{"formula": "Pr2Ni12P7", "sg": "P-6", "xc": "r2SCAN", "real part ε1 of the complex permittivity for 633 nm light": -0.69, "imaginary permittivity ε″ at 633 nm": 15}
{"formula": "Ni2IrSn intermetallic", "sg": "P4/mmm, tetragonal", "xc": "r2SCAN", "Sn 5p electron count per atom (filled states)": 2.8, "mean energy of the filled tin 5p states measured from the Fermi level [eV]": -4.73}